Computed values

With DFT (PBEsol), we obtain for FeCoB2 [Pmn2_1, #31] (+1.5% (010) biaxial strain, out-of-plane dimension fixed) a DOS within ~0.2 eV of E_F of 0.647 states/eV per atom, a spin polarization around the Fermi energy of -71.60 %, a highest spin magnetic moment among all atomic sites of 1.155 Bohr magnetons, a total energy per atom referenced to zero strain of 7.620 meV/atom and a direction-averaged in-plane stress σ_ip (positive for tension) of 10.35 GPa.